| formula | symmetry | system | functional | energy of formation [eV] |
|---|---|---|---|---|
| SnCrRbSe4 | Pm | neutral Se vacancy (V_Se) (site 3 of 4), 28-atom cell, chemical potentials of the pure elements | r2SCAN+rVV10 | 2.4 |